hexagonal TaNbInC (P6̄m2, No. 187) by r2SCAN -> ε_2^inter(0.5 eV) 24, ε_2^inter(0.75 eV) 24, ε_2^inter(1 eV) 37, ε_2^inter(1.25 eV) 24, ε_2^inter(1.5 eV) 14, ε_2^inter(2 eV) 16
orthorhombic SrZn₂GaGe (Imm2, No. 44) by r2SCAN -> V_zz(Sr) 2.40 ×10²¹ V/m², EFG asymmetry (Sr) 0.13, Sr quadrupolar coupling constant C_Q (absolute value) 17.7 MHz, highest-frequency Sr NQR line 2.95 MHz, V_zz(Ga) -5.23 ×10²¹ V/m², EFG asymmetry (Ga) 0.62
orthorhombic TmRhB₄ (Pbam, No. 55) by r2SCAN -> mean interband ε″ (800–2500 nm) 20
orthorhombic Y₆Ni₂Ge (Immm, No. 71) by r2SCAN -> ρλ product along the least favorable axis 35.2 ×10⁻¹⁶ Ω m², current spin polarisation P 5 %
tetragonal UIrSi₃ (I4mm, No. 107) by r2SCAN -> average U Bader charge 1.61 e, average Ir Bader charge -2.50 e, average Si Bader charge 0.30 e
rhombohedral Eu₂NH (R3̄m, No. 166) by r2SCAN -> number of electrons in occupied 1s states per H atom 1.2, band center ε_1s − E_F of occupied H states -4.61 eV
Sr2NiIr3As4 (P-4m2) by r2SCAN -> hyperbolic window width 0.00 eV, mean interband ε″ (800–2500 nm) 36
monoclinic PtBi₄ (C2/c, No. 15) by r2SCAN+rVV10 -> C_abs/V of a small sphere in water (400–700 nm) 12 μm²/μm³, C_abs/V of a small sphere in water (700–1350 nm) 3.9 μm²/μm³
monoclinic KCr₃S₅ (C2/m, No. 12) by r2SCAN shifted to the HSE06 gap -> computed absorption onset energy minus bandgap 0.40 eV, E_onset (direct absorption, α = 10/μm) 2.63 eV, 589 nm absorption coefficient due to k-conserving transitions 0.00 per μm, η_max of an ideal 0.5 μm thick solar cell (direct transitions only) 11.0 %
monoclinic MgV₂Ir₃Sb₃ (Cc, No. 9) by r2SCAN -> average Mg Bader charge 1.63 e, average V Bader charge 1.25 e, average Ir Bader charge -1.58 e, average Sb Bader charge 0.20 e
KLuW2O8 (C2/c) by r2SCAN -> m_e* 3.60 m₀
triclinic Pd₁₃Ge₂ (P1̄, No. 2) by r2SCAN -> bulk modulus B 167 GPa
Ca2PdGa3Al4 (P-4m2) by r2SCAN -> CIE 1976 lightness 79, a* value -3, CIELAB b* -4, CIE 1976 a,b chroma 5
C15 ZrW₂ by r2SCAN -> reflectivity (450 nm) 60 %, reflectivity (550 nm) 60 %, reflectivity (633 nm) 58 %, reflectivity (650 nm) 58 %
orthorhombic Rb₂CuBrCl₃ (Aea2, No. 41) by r2SCAN+U+rVV10 -> Br quadrupolar coupling constant C_Q (absolute value) 183 MHz, highest-frequency Br NQR line 92.1 MHz
monoclinic KS₃ (P2₁/c, No. 14) by r2SCAN+rVV10 -> splitting of the top two valence bands 0.00 eV
rhombohedral TiSiTe₃ (R3̄, No. 148) by r2SCAN+rVV10 -> abs(m_spin) on Ti (SOC) 0.82 Bohr magnetons
orthorhombic CaRu₂GeN (Cmcm, No. 63) by r2SCAN -> Ru quadrupolar coupling constant C_Q (absolute value) 96.5 MHz, highest-frequency Ru NQR line 25.9 MHz, V_zz(Ge) -4.01 ×10²¹ V/m², EFG asymmetry (Ge) 0.76, Ge quadrupolar coupling constant C_Q (absolute value) 19.0 MHz, highest-frequency Ge NQR line 3.01 MHz
L10 PtZn (P4/mmm, No. 123) by r2SCAN -> modulus of rigidity (G) 71.9 GPa, elastic modulus 192 GPa, Poisson's ratio (μ) 0.34, ρ_calc 15.3 g/cm³, B 198 GPa, universal elastic anisotropy (A_U) 0.70
triclinic AgAlBrCl₃ (P1, No. 1) by r2SCAN+rVV10 -> splitting of the top two valence bands 0.10 eV
orthorhombic Gd₃BiO₄Br₄ (Amm2, No. 38) by r2SCAN+rVV10 -> valence-band density-of-states effective mass 5.7 m₀, valence band effective density of states N_v at 300 K 3.4e+20 per cm³, energy separation to the next valence band of the same spin 0.01 eV
La2Ni2Ge (C2/c) by r2SCAN -> CIE 1976 lightness 78, a* value 1, CIELAB b* -2, CIE 1976 a,b chroma 2
tetragonal TmCoGa₅ (P4/mmm, No. 123) by r2SCAN -> ħω_p 4.86 eV, √⟨v_F²⟩ 7.65 ×10⁵ m/s, electrical resistivity times electron MFP 16.4 ×10⁻¹⁶ Ω m², lowest plasma frequency ω_p 3.73 eV, maximum Drude plasma frequency 5.34 eV, figure of merit ρλ along the optimal transport axis 13.7 ×10⁻¹⁶ Ω m²
orthorhombic Y₂Ni₈P (Amm2, No. 38) by r2SCAN -> saturation magnetisation μ_0M_s 0.10 T, P(E_F) -20 %